Calculated properties

Cl diffusion along the Σ3 (110) twist grain boundary in bcc Mo was studied in DFT (r2SCAN) (remark: this method missed its lab check), where its energy of the segregated solute minus that at its most stable site in bulk Mo equals -0.61 eV.

Within rev-vdW-DF2 with spin-orbit coupling, a 5-layer stack of H-MoTe2 in AbA CaC AbA BcB CaC stacking (sites labeled bottom to top, uppercase for anions and lowercase for cations) (remark: not checked against measurements) is found to have an energy of the valence band top at K measured from the vacuum level above of -4.956 eV, a layer 1 character of the valence-band maximum (bottom layer = 1) of 0.00 %, a layer 2 character of the valence-band maximum (bottom layer = 1) of 0.00 %, a layer 3 character of the valence-band maximum (bottom layer = 1) of 0.00 %, a layer 4 character of the valence-band maximum (bottom layer = 1) of 2 % and a layer 5 character of the valence-band maximum (bottom layer = 1) of 98 %.

Within RPBE//rev-vdW-DF2, the dissociation of adsorbed NH3 to adsorbed NH2 and H on Rh(211) with 1.7 preadsorbed acetylacetonate ligands per nm² (1.78 nm² cell, acac: acetylacetonate) (remark: any barrier to entering the layer is left out) is found to have a transition-state level on the energy profile, with the gas-phase reactant as zero of 0.39 eV.

Within rev-vdW-DF2, HCO* → CH* + O* on the Sc/Si-terminated ScSi(010) surface (lattice constants c < a < b) is found to have a C-O separation at the saddle point for the dissociating bond of 1.92 Å, an imaginary frequency of the transition state (magnitude, rigid slab) of 580 cm⁻¹, a Bader charge on the adsorbate in the transition state (net) of -2.30 e and a zero-point energy contribution to the forward activation barrier of -0.07 eV.

Within LC-ωPBE-D3(BJ)/SMD//B3LYP-D4, the breaking of the Hf-O bond in a cluster model of HfO2, Hf(OH)3-OHf(OH)3, on reaction with HF in the aqueous phase (explicit solvation by 2 further H2O, 1 mol dm⁻³ etchant, mechanism in which the metal first coordinates the new ligand) (remark: this method missed its lab check; includes the metal's uptake of water; the metal may hold too few waters; forms with a further bridge, which can be much lower, were left out) is found to have a reactant-complex free energy at 25 °C, referenced to the free reactants of -54.0 kJ/mol, a free energy of TS1 (Hf–F formation with H transfer) relative to the isolated reactants at 25 °C of -36.2 kJ/mol, a ΔG of the intermediate vs. separated reactants (bond intact, new ligand other than H2O on the metal, 25 °C) of -121.4 kJ/mol, a ΔG of TS2 vs. separated reactants (Hf–O cleavage, 25 °C) of -69.9 kJ/mol and a relative Gibbs energy of the post-reaction complex (25 °C, separated reactants as zero) of -72.6 kJ/mol.

A Ga atom (bonded to 4 O; 3.03 Å from the defect) at an O vacancy with one H 3.6 Å away (charge -1; as H on metal; the missing O was bonded to 3 In; the metals nearest to the vacant site are Ga at 1.7 Å, In at 1.7 Å, In at 2.3 Å, In at 3.1 Å and In at 3.1 Å) in non-crystalline In–Ga–Zn oxide with [In]:[Ga]:[Zn] = 3:1:1 was studied in DFT (r2SCAN) (remark: such values missed their lab check; a learned potential made the glass; it may ionize in a larger cell; metals trap two of the electrons, and in HSE06 such forms are almost never as stable as charge +1; the sign means little, as η is near 1), where its ⁷¹Ga quadrupole coupling constant (C_Q) equals -15.2 MHz and its EFG asymmetry parameter η equals 0.93.

WCl5/SiH2I2 thermal ALD of WSi2 (WCl5 dosed first) on Si-terminated t-WSi2(112) (t = tetragonal) (doses: 10 Pa for 2 s then 100 Pa for 10 s, with 5 s purges) was studied in a mean-field microkinetic model on rev-vdW-DF2 (worse than guessing on published processes) (remark: this model missed its lab check; some by-products' volatility is assumed; saturation is unsure, as dense layers rebuild the surface; no growth of WSi2; that may be false, as this functional puts deposition too far uphill; the amount may depend on the film's assumed reach), where its net growth per cycle (GPC) of Si at 400 °C equals 0.073 atoms/nm².

Within r2SCAN with semicore states, an O atom (bonded to 2 In and 1 Ga at 1.86 to 2.22 Å) in non-crystalline In–Ga–Zn oxide with [In]:[Ga]:[Zn] = 2:3:1 (quenched sample no. 4, free of defects) (remark: such values missed their lab check; a learned potential made the glass) is found to have a ¹⁷O C_Q of 3.37 MHz.

A Na_Pt center in cubic Al2Pt (Fm-3m, no. 225) (chemical-potential range limited by precipitation of the pure elements or by vacancies forming spontaneously, without other compounds as competing phases) was studied in DFT (r2SCAN) (remark: not checked against measurements), where its Na impurity formation energy in the Pt-rich limit, referenced to bulk Na equals 4.63 eV and its Na impurity formation energy in the Al-rich limit, referenced to bulk Na equals 1.73 eV.

Within ωB97X-D3(BJ), the gas-phase ligand exchange Mo(CH2CHCH2)4 + Si2H6 → MoH(CH2CHCH2)3 + CH2CHCH2SiH2SiH3 is found to have a r(Mo–C) of the reacting bond in the first reactant of 2.29 Å, a Mayer bond order of the first reactant's reacting molybdenum–carbon bond of 1.93, an atomic charge of Mo in the first reactant from Hirshfeld population analysis of 0.48 e, a length of the reacting Si–H bond in the second reactant of 1.49 Å, a Mayer bond order in reactant 2 of the Si–H bond involved in the reaction of 0.95 and a Hirshfeld charge of the reacting Si atom in the second reactant of 0.2 e.

the reaction Co(iPr-dad)2(g) + Al(CH3CH(CH2)CH3)3(g) → CoAl(s) + 3 CH3C(CH2)CH3(g) + 4 CH3CCH(g) + 4 HCN(g) + 15/2 H2(g) (iPr-dad: 1,4-diisopropyl-1,4-diazabutadiene) was studied in rev-vdW-DF2 (remark: this method missed its lab check, putting depositions too far uphill), where its reaction energy (electronic) equals 17.02 eV, its Gibbs free energy of reaction at 200 °C and 1 bar partial pressure of each gas equals 2.66 eV, its Gibbs free energy of reaction at 300 °C and 1 bar partial pressure of each gas equals 0.17 eV and its Gibbs free energy of reaction at 400 °C and 1 bar partial pressure of each gas equals -2.33 eV.

the homogeneous gas reaction in which MoO2I2 and BCl3 swap ligands to yield MoO2ClI and BCl2I was studied in transition-state theory with Eckart tunneling on r2SCAN-D4//ωB97X-D3(BJ) (remark: not checked against measurements; a lower saddle may exist), where its decadic logarithm of the reaction rate constant in cm³ per molecule per second at 100 °C in the high-pressure limit equals -24.6, its decadic logarithm of the reaction rate constant in cm³ per molecule per second at 200 °C in the high-pressure limit equals -22.5, its decadic logarithm of the reaction rate constant in cm³ per molecule per second at 300 °C in the high-pressure limit equals -21.1 and its decadic logarithm of the reaction rate constant in cm³ per molecule per second at 400 °C in the high-pressure limit equals -20.2.

Within hybrid DFT (HSE06), Ce on Ti's site in tetragonal BaTiO3 (P4mm) (with the pure elements as reservoirs) (remark: the perfect host is probably unstable at 0 K; a hybrid suits this metal reservoir poorly; not checked against measurements) is found to have a defect formation energy at mid-gap of 0.00 eV, a favoured charge state with the Fermi energy at the middle of the band gap of 0.00 e and a defect formation energy at the valence band maximum (q = 0) of 0.00 eV.

the W_Sc substitutional defect at the Al3Sc(111)/Ru(0001) coincidence-lattice interface (one solute per 0.87 nm² of interface, lattice-matched at 3:13 surface cells with a 16.1° twist, mismatch strain of 2.7% and 2.7% taken up by Ru) was studied in DFT-PBEsol (remark: the same calculation in r2SCAN missed its lab check; an idealized interface, with no sites tried inside the Ru; the conductor would break within itself first), where its Rice-Wang change in work of separation per solute atom, solute on the Al3Sc fracture surface (negative if embrittling) equals 0.17 eV.

the aqueous conversion of [Mo(C4H4O6)(H2O)3]⁺ (octahedral, quartet, ligand bound by 1 alcohol OH and 2 carboxyl O, protonated at alcohol O and coordinated alcohol O) to [Mo(C4H5O6)(OH)(H2O)4]⁺ (octahedral, quartet, ligand bound by 1 carboxyl O, protonated at alcohol O ×2 and carboxyl O) (balanced by liquid water; ligand, in any protonation state: L-tartrate) was studied in PBE0-D3(BJ)/SMD//B3LYP-D4 with no outer waters (remark: not checked against measurements), where its change in standard Gibbs free energy at 25 °C equals 28.5 kJ/mol.

The (W_Hf–Vac_Hf) defect complex in m-HfO2 (total magnetic moment 0 μB for q = 0 and 1 μB for q = -1) was studied in DFT (r2SCAN) (remark: one charge is never the lowest (negative U)), where its mass-weighted structural difference ΔQ = (Σ mi ΔR_i²)^½ between charge states 0 and -1 equals 5.76 amu^½ Å and its maximum atomic displacement between charge states 0 and -1 equals 1.04 Å.

the TS for the gas-phase reaction SiH3N(CH3)2 + H2O2 → SiH2(N(CH3)2)(OOH) + H2, a protolysis (singlet pathway) was studied in ωB97X-D3(BJ), where its forming H–H bond length equals 0.98 Å and its forming H···H Mayer bond order equals 0.47.

the reactant complex of the gas-phase oxidative addition Pt(acac)2 + CH3OH → PtH(CH3O)(acac)2 (singlet; acac: acetylacetonate) was studied in ωB97M-V//ωB97X-D3(BJ) (remark: not checked against measurements), where its enthalpy relative to the separated reactants at 298 K equals -29.4 kJ/mol.

the reaction Ir(CH2CHCHCH2)(Cp)* → Ir(CH2CHCHCH2)* + (Cp)* on Ir(111) precovered with 5.6 CO per nm² (cell cross-section 1.61 nm^2) was studied in RPBE//rev-vdW-DF2 (remark: the saddle is mainly another motion than the bond's breaking; the clean surface's value is doubtful), where its ΔETS relative to the clean surface (gas-phase reference for both) equals 0.84 eV.

S on O's site next to S on O's site in wurtzite ZnO (P63mc) (charge +1, spin 1/2, about Cs symmetry, nucleus: Zn with 3 O at 1.94 to 1.95 Å and 1 S at 2.29 Å, 2.29 Å from the atom with the most spin, mean of 2 alike) was studied in hybrid DFT (HSE06) (remark: this charge is never the stable one), where its ⁶⁷Zn electric quadrupole coupling e²qQ/h equals 18.7 MHz, its EFG asymmetry parameter η equals 0.10, its spin density integrated over the atom's Voronoi cell equals 0.002 electrons, its Ns↑ − Ns↓ in the atom's PAW sphere equals -0.001 electrons, its atomic p spin population ρp (PAW sphere) equals -0.002 electrons and its d contribution to the site's PAW-sphere spin magnetisation equals 0.004 electrons.

an O vacancy with added F near the interface of amorphous HfO2 on amorphous SiO2 (5.5 Å into the amorphous HfO2 from interface 1) was studied in hybrid DFT (HSE06) (remark: one site in one model; a lower structure may be missing; not checked against measurements), where its F dissociation energy to interstitial F 4.7 Å into a-HfO2, EF at the VBM of a-HfO2 equals 2.22 eV and its Eb (positive if bound) vs. interstitial F 4.7 Å into amorphous HfO2, EF at mid-gap of amorphous HfO2 equals 2.22 eV.

Within G0W0@ωB97X-D3(BJ)//ωB97X-D3(BJ), gaseous SeH(NHtBu) (name: (tert-butylamido)hydridoselenium) (remark: not checked against measurements) is found to have a vertical ionization energy from occupied level 14 (counted from the HOMO, degenerate levels as one) of 21.5 eV, a vertical ionization energy from occupied level 15 (counted from the HOMO, degenerate levels as one) of 22.5 eV, a vertical ionization energy from occupied level 16 (counted from the HOMO, degenerate levels as one) of 24.7 eV and a vertical ionization energy from occupied level 17 (counted from the HOMO, degenerate levels as one) of 28.0 eV.

TiO2 in the rutile structure with Ti partially replaced by P and Li (3 and 1, respectively, in 16 formula units) (lowest in energy of the configurations sampled, zero-stress P1 structure, undistorted rutile axes a ≤ b, monodomain at 0 K with strain held fixed) was studied in r2SCAN+rVV10 with PBEsol's Born charges and ε∞ (remark: this method missed its lab check; the rutile cell can't hold a distortion that may lower it; the cell is polar, so this may be a frozen ferroelectric's response; undoped rutile TiO2 comes out much too soft), where its dielectric constant along c between fields of ±1 MV/cm equals 50.5, its field-induced polarisation along c at 1 MV/cm, stiffer sense equals 4.36 μC/cm2, its capacitive energy density on charging to 1 MV/cm along +c or −c, whichever is dielectrically stiffer equals 2.17 J/cm³, its field-induced polarisation along c at 1 MV/cm, softer sense equals 4.41 μC/cm2 and its stored energy density at 1 MV/cm along c (softer field polarity) equals 2.21 J/cm³.

Within DFT-PBEsol, C substituting for Si at the Σ11 (113)[1-10] symmetric tilt grain boundary in fluorite NiSi2 (one solute atom per 0.72 nm²) (remark: not checked against measurements; the solute relaxes over 1 Å off that site) is found to have a segregation energy from its most stable form, off the lattice sites beside an empty Si site, in bulk NiSi2 (negative if bound) (most stable site) of -1.98 eV.

Within HSE06-D3(BJ)//r2SCAN+rVV10, the ligand transfer O* + COF2 → O-COF* + F*, which hands F to a top Si atom (originally bonded to 4 O) on a-SiO2 with 1.4 free OH/nm² (1.45 nm^2 surface supercell) (remark: not checked against measurements; one patch of a glass that a learned potential made; the site is in a strained three-membered ring; the surface is metastable, as it has a lower form) is found to have a ΔE‡ relative to the adsorbed state of 1.39 eV, a relative energy of the transition state, with the separated reactants as zero of 1.05 eV, a reverse barrier of 3.29 eV and an overall barrier height, max(Ej − Ei) for state j after state i of 1.39 eV.

Within DFT (r2SCAN), a Zn atom (bonded to 3 O and 1 H; to 4 O without the defect; 1.78 Å from the defect) at an O vacancy holding one H (charge +1; as H on metal; the missing O was bonded to 4 Zn; nearest metals Zn at 1.9 Å, Zn at 2.0 Å, Zn at 2.1 Å, Zn at 2.7 Å and Zn at 3.4 Å) in a-InZnO (In:Zn = 1:3) (remark: not checked against measurements; a learned potential made the glass; without the cell's charged background, about 0.2 eV higher per unit of positive charge; with the core hole its sign may differ) is found to have a Zn 1s BE shift (initial state only) vs. mean Zn BE of the defect-free film of 0.81 eV and a Zn 1s binding energy shift without final-state effects, relative to the same atom in the absence of the defect of 0.70 eV.

A Mg_Al center in rhombohedral AlLaO3 (total magnetic moment 3 μB for q = +2 and 2 μB for q = +1) was studied in HISS (remark: this method missed its lab check), where its (2+/+) thermodynamic transition level above the valence band edge equals 0.45 eV and its (2+/+) thermodynamic transition level below the conduction band edge equals 5.71 eV.

An ordered monolayer of the thiol C11H25NS (R-SH → RS* + H*, R = 11-aminoundecyl, H* on a surface anion) on bare AlN(10-10) (3.24 molecules per nm², 1 per cell) was studied in BEEF-vdW on rev-vdW-DF2 geometries (remark: not checked against measurements), where its SAM formation energy per molecule vs the unfunctionalized surface and gas-phase precursor (negative if exothermic) equals -3.54 eV.

The etch step (*Si)2(*SiI)SiI → the surface without it + SiI2(g) (SiI2 leaving, with its neighbour's I) on Si(100)-(2×1) slab fully I-capped at the dimers, one I per dimer atom (1.18 nm^2 surface supercell) was studied in r2SCAN+rVV10 (remark: this method missed its lab check on desorption; a ligand bridges two atoms, which the equation doesn't show; for the first to leave a perfect terrace; includes the strain of a crowded layer; the product is barely a minimum), where its E_des of the gaseous product equals 0.76 eV.

Within r2SCAN ΔSCF, an O atom (neighbours Zn at 1.97 Å (which has 4 O), Zn at 2.04 Å (4 O), In at 2.09 Å (5 O), In at 2.33 Å (6 O); 2.45 Å from the defect) at an O vacancy (charge 0; the missing O was bonded to 1 Ga and 3 Zn; nearest metals Ga at 1.4 Å, Zn at 1.7 Å, Zn at 1.8 Å, Zn at 2.5 Å and Zn at 3.5 Å) in amorphous In-Ga-Zn oxide (In:Ga:Zn = 1:3:6) (remark: not checked against measurements; a learned potential made the glass) is found to have a ΔBE(O 1s) relative to the O mean in the defect-free film of -0.02 eV.

An H atom (neighbours Zn at 1.62 Å (which has 3 O), Zn at 1.67 Å (3 O); nearest O at 2.57 and 2.75 Å) at an O vacancy holding one H (charge -1; as H on metal; the missing O was bonded to 2 In and 2 Zn; nearest metals Zn at 2.1 Å, Zn at 2.2 Å, In at 2.5 Å, In at 2.5 Å and In at 3.2 Å) in a-InZnO (In:Zn = 2:1) was studied in DFT (r2SCAN) (remark: such values missed their lab check, which had only other elements; a learned potential made the glass; the structure isn't a minimum in HSE06; it may ionize in a larger cell; metals trap two of the electrons, and in HSE06 such forms are almost never as stable as charge +1; includes a lasting rearrangement of the glass), where its quadrupolar coupling C_Q(²H) equals 0.055 MHz and its EFG asymmetry parameter η equals 0.77.

The O atom (of those within 4 Å) whose 1s level changes most at an O vacancy (charge 0) in a-InZnO (In:Zn = 1:2) was studied in LAK ΔSCF on r2SCAN geometries (remark: not checked against measurements; a learned potential made the glass; some sites may ionize in a larger cell; some sites aren't minima in HSE06; some sites include a lasting rearrangement of the glass), where its O 1s ⟨ΔEb⟩ over 26 sites (zero at the mean O binding energy of the film without defects) equals -0.07 eV, its O 1s BE shift vs. the defect-free film's O mean (lowest of 26 sites) equals -0.68 eV, its O 1s core-level binding energy shift relative to the O average in the defect-free film (maximum over 26 sites) equals 0.60 eV, its intersite spread in the chemical shift of the O 1s photoelectron binding energy (1σ, 26 sites) equals 0.29 eV, its mean core-level binding-energy shift ΔEB of O 1s (8 sites bonded to 2 In and 2 Zn, zero at the O average of the defect-free film) equals 0.00 eV and its mean core-level binding-energy shift ΔEB of O 1s (3 sites bonded to 1 In and 2 Zn, zero at the O average of the defect-free film) equals -0.22 eV.